According to r²SCAN+rVV10, monoclinic LiPF6 (P2_1/c, no. 14) has a static k value of 4.1.
According to r²SCAN+rVV10, orthorhombic TlAgSe (Cmce, no. 64) has a static k value of 32.5.
At the DFT-r2SCAN level, trigonal Sc6N2H7 (P-31m, no. 162) shows a cell volume per atom of 10.0 Å³/atom.
At the TASK level, defect chalcopyrite CdGa2Se4 (I-4, no. 82) shows a calculated bandgap of 2.79 eV. Experimentally, it has a band gap of 2.43 eV (single crystal, photoelectric measurements).
At the DFT (LDA) level, δ-TaN (compare: structure) shows a DFT-LDA bandgap Eg of 0.00 eV. Experimentally, it has a band gap of 0 eV (NaCl type, a metal, no gap).
At the at 0 K, r²SCAN level, Na2H2SeS (Pmc21) shows a max. clamped EO coefficient rij of 0.76 pm/V, a constant-strain n³r normalised by the permittivity along the field for the most favourable direction of 0.74 pm/V and a maximum clamped electro-optic figure of merit n³r of 3.2 pm/V.
According to DFT-r2SCAN, hexagonal CuRhO2 (P6_3/mmc, no. 194) (temperature: 300) has a lattice contribution to the thermal conductivity at 300 K, maximized over direction (Boltzmann equation, r2SCAN functional) of 86.68 W/mK, a lattice contribution to the thermal conductivity along the least conducting axis at 300 K, calculated by solving the BTE with the r²SCAN functional of 84.68 W/mK, a lattice thermal conductivity anisotropy ratio κ_max/κ_min at 300 K (BTE, r2SCAN) of 1.02, a directionally averaged lattice thermal conductivity κl at 300 K for a monoisotopic composition (Peierls–Boltzmann equation, r2SCAN) of 89.04 W/mK, a mean ratio of phonon line width to phonon frequency at 300 K (DFT-BTE, r2SCAN) of 0.4 % and an off-diagonal fraction κOD/κL at 300 K (BTE, r2SCAN) of 0.0 %.
At the r²SCAN+rVV10 with independent particles and HSE06's gap, at 589 nm level, tetragonal RaBeCl4 (I4_1/a, no. 88) (gap: HSE06, wavelength: 589, thickness: 500) shows a refractive index at 589 nm (for photon energies below the direct gap) of 1.75 and a birefringence at 589 nm (if below the direct band gap) of 0.007.
At the r²SCAN+rVV10 level, trigonal Li2Mg5Ge2Te8 (P-3m1, no. 164) shows a cell volume per atom of 25.6 Å³/atom.
According to r²SCAN+rVV10, trigonal SnSbTe (P-3m1, no. 164) has a cell volume per atom of 32.4 Å³/atom.
At the DFT-r2SCAN level, hexagonal LaAu2 (P6/mmm, no. 191) shows a ρ(300 K) for 8 nm × 8 nm wire from r2SCAN of 39.0 uOhm cm.
At the r²SCAN+rVV10 level, monoclinic Cs3Tl5 (C2/c, no. 15) shows a net magnetization of 0.00 Bohr magnetons per atom.
At the DFT-HSE06 level, ThNCl (P4/nmm) shows a calculated direct band gap of 3.99 eV.
At the DFT-PBEsol level, hexagonal Sr2IrSiC6 (P-6m2, no. 187) shows a net magnetization of 0.00 Bohr magnetons per atom.
According to r²SCAN+rVV10, tetragonal La2NiN2 (I4/mmm, no. 139) has a mass density of 7.19 g/cc, a ΔE vs. competing phases of -35 meV atom⁻¹, a cohesion energy of 5.89 eV per atom and a density of states at the Fermi level of 0.18 per eV per atom.
At the DFT-r2SCAN level, tetragonal Cd3CrSe4 (P-42m, no. 111) shows a mass density of 5.31 g/cc, a cohesion energy of 2.76 eV per atom and a density of states at the Fermi level of 0.048 per eV per atom.
At the DFT-PBEsol level, YCr2H6 (Pmma) shows a calculated bandgap of 0.00 eV.
According to DFT-HSE06, BaHBr (P4/nmm) has a calculated direct band gap of 4.18 eV.
At the Boltzmann transport at a constant relaxation time (r²SCAN's bands fitted to HSE06's, with spin-orbit coupling) level, B1 KH (temperature: 600, bands: hse06, doping: 20) shows a S (p-type, 10²⁰ cm⁻³, 600 K, constant τ) of 463 uV/K, a transport effective mass of holes for p = 10²⁰ cm⁻³ at 600 K of 2.14 m0, a complexity factor Nv*K* at a hole doping level of 10²⁰ cm⁻³ and T = 600 K of 7.9, a p-type power factor maximised over carrier concentration at 600 K for a 10 fs scattering time of 90.9 μW/(cm K²), a maximum p-type power factor along the best axis at 600 K (τ = 10 fs) of 90.9 μW/(cm K²) and a p-type PF_best/PF_worst at 600 K and the optimal doping for the best axis of 1.0.
According to DFT-r2SCAN, orthorhombic CsPbSb (Imm2, no. 44) has a cell volume per atom of 43.3 Å³/atom.
At the DFT-r2SCAN level, orthorhombic NaSCN (Pmn2_1, no. 31) shows a formation energy from the elements of -0.43 eV per atom. Experimentally, NaSCN (Pnma) has a formation enthalpy of -170.5 kJ/mol, or -0.44178 eV/atom (298 K).
At the DFT-r2SCAN level, TbNi2As2 (I4/mmm) shows a formation energy from the elements of -0.85 eV per atom.
According to DFT-r2SCAN, orthorhombic NbW2MoS8 (Pmm2, no. 25) has a width of the hyperbolic energy window of 0.19 eV, a C* value in CIELAB colour space of 7, a L* colour parameter of 66, a color coordinate a* of 1, a colour coordinate b* of -7 and a minimum plasma frequency over polarization directions of 0.96 eV.
At the r²SCAN+rVV10 level, rhombohedral MgAl2Te2Se2 (R-3m, no. 166) shows a formation energy from the elements of -0.93 eV per atom.